DFT results

Crystal  Symmetry  Case  Theory  Remark  Electron effective mass m* [m_0]
Fe1 H6 Mg1 Pb1  F-43m  -  GGA-PBE  -  0.79
ordered PbZr0.5Ti0.5O3  Amm2  -  LDA+U  -  0.35
ordered Li2Zr0.5Ti0.5SiO5  P4mm  biaxially strained by -1.2% in the (001) plane  GGA-PBEsol  -  1.80
CdZnSSe  Pmm2  -0.8% biaxial strain in the (001) plane  GGA-PBE  -  0.10
ordered Ga0.5Al0.5P0.5Sb0.5  Pmm2  -  GGA-PBEsol  doubtful: the gap is so narrow that the bands may be inverted  0.15
Ba1 C1 Cl1 N1 Te1  P21/m  biaxially strained by +2.4% in the (100) plane  PW91  -  1.59
Na2 O2 Pb1  C2/c  constrained to the Ag2PbO2 lattice  SCAN  doubtful  0.91
ordered CdS0.8Se0.2  Cm  biaxially strained by +1% in the (010) plane  r²SCAN  -  0.14
HfGeO4  Cmmm  -  GGA-PBE  -  0.33
Al2 La1 Lu1 O6  I-42m  under biaxial strain of +3% in the (001) plane, other dimensions fixed  GGA-PBE  -  0.86
Mg3Zn5Te8  Pm  -  r²SCAN  -  0.16
ordered Ba0.5Ca0.5Hf0.5Ti0.5O3  I-4  -  PW91  -  1.84
Cu1 Na3 O3  P42/mnm  biaxially strained by +1.5% in the (110) plane  LDA  doubtful  2.15
cubic perovskite KNiF3  -  -  mBJ  -  2.98
Ge3 N4  P31c  biaxially strained by +1% in the (0001) plane  GGA-PBEsol  -  0.25
C1 Ca1 F1 K1 O3  P-6m2  biaxially strained by -1% in the (0001) plane  GGA-PBE  -  0.61